First-principles data

## the gas-phase dissociation SbCl2(NMe2) → SbCl(NMe2) + Cl
ωB97M-V//ωB97X-D3(BJ) results
remark: not checked against measurements
bond dissociation energy at 0 K: 3.50 eV

## gas-phase dissociation RuMeCl → RuCl + CH3
CCSD(T)//ωB97X-D3(BJ) results
remark: not checked against measurements; a ground state's spin is unsure
bond dissociation energy at 0 K: 2.34 eV

## gas-phase dissociation MoMeF5 → MoMeF4 + F
ωB97M-V//ωB97X-D3(BJ) results
remark: not checked against measurements
bond dissociation energy at 0 K: 3.11 eV

## gas-phase bond fission of AlCl2(NSi2H6) yielding AlCl(NSi2H6) + Cl
PBE0-D3(BJ)//ωB97X-D3(BJ) results
remark: not checked against measurements
bond dissociation energy at 0 K: 4.91 eV

## F atom loss from gaseous IrF(NH$_{2}$) to form Ir(NH$_{2}$)
CCSD(T)//ωB97X-D3(BJ) results
remark: not checked against measurements; a ground state's spin is unsure
bond dissociation energy at 0 K: 4.75 eV

## Te(NCO) + NCO dissociation channel of the isolated Te(NCO)$_{2}$ molecule
r2SCAN-D4//ωB97X-D3(BJ) results
remark: not checked against measurements
bond dissociation energy at 0 K: 2.40 eV

## F atom loss from gaseous YF$_{2}$ to form YF
CCSD(T)//ωB97X-D3(BJ) results
remark: not checked against measurements
bond dissociation energy at 0 K: 6.18 eV

## SeO + OH dissociation channel of the isolated SeO(OH) molecule
CCSD(T)//ωB97X-D3(BJ) results
remark: not checked against measurements
bond dissociation energy at 0 K: 2.59 eV

## Cl atom loss from gaseous CH$_{2}$(SiCl$_{3}$)$_{2}$ to form SiCl$_{3}$CH$_{2}$SiCl$_{2}$, parent molecule: bis(trichlorosilyl)methane
CCSD(T)//ωB97X-D3(BJ) results
remark: not checked against measurements
bond dissociation energy at 0 K: 4.78 eV

## the gas-phase dissociation RuCl2(CO) → RuCl2 + CO
B2GP-PLYP-D3(BJ)//ωB97X-D3(BJ) results
remark: not checked against measurements
bond dissociation energy at 0 K: 1.38 eV

## Br atom loss from gaseous TaOBr$_{2}$ to form TaOBr
ωB97M-V//ωB97X-D3(BJ) results
remark: not checked against measurements; a ground state's spin is unsure
bond dissociation energy at 0 K: 4.53 eV

## the gas-phase dissociation InMe(NHMe) → InMe + NHMe
r2SCAN-D4//ωB97X-D3(BJ) results
remark: not checked against measurements
bond dissociation energy at 0 K: 1.32 eV

## gas-phase dissociation GeCl3(dmae) → GeCl2(dmae) + Cl, dmae: 2-dimethylaminoethoxo
PBE0-D3(BJ)//ωB97X-D3(BJ) results
remark: not checked against measurements
bond dissociation energy at 0 K: 3.49 eV

## gas-phase dissociation AlCl3(NHMe2) → AlCl3 + HNMe2
PBE0-D3(BJ)//ωB97X-D3(BJ) results
remark: not checked against measurements
bond dissociation energy at 0 K: 1.86 eV

## gas-phase dissociation SnCl4(thf) → SnCl3(thf) + Cl, thf: tetrahydrofuran
B2GP-PLYP-D3(BJ)//ωB97X-D3(BJ) results
remark: not checked against measurements
bond dissociation energy at 0 K: 3.39 eV

## H atom loss from gaseous VH$_{2}$ to form VH
PBE0-D3(BJ)//ωB97X-D3(BJ) results
remark: not checked against measurements
bond dissociation energy at 0 K: 2.32 eV